With r²SCAN, we obtain for interstitial C near the polar-face SiO2/4H-SiC interfaces, model 3 (1.9 Å from interface 1 into the 4H-SiC, Si-face (0001) 4H-SiC in contact with SiO2, 1×C + 2×Si bonds for Q = +2, 4×Si bonds for Q = -2) (remark: one site in one model; the defect moves or rebonds away from this site; its depth differs with its charge; the same calculation in HSE06 missed its lab check) an effective correlation energy U (charge +1) of 0.61 eV, an effective correlation energy U (charge 0) of 0.70 eV and an effective correlation energy U (charge -1) of 0.99 eV.